crystal, space group, method, net spin moment [μB/atom]
PtNiLi₄O₆, #5, r2SCAN+U, 0.0